1. V_O with added H near the a-SiO₂/a-InGaZnO₄ interface, a-InGaZnO₄ side of interface 2, d = 6.3 Å: HSE06 (remark: one site in one model; one charge is only metastable; the glass itself may hold the carrier; the passivant doesn't stay bonded at the defect; an unsure charge correction; this method missed its lab check) transition level above valence band of amorphous InGaZnO4 (+3/+1) 2.88 eV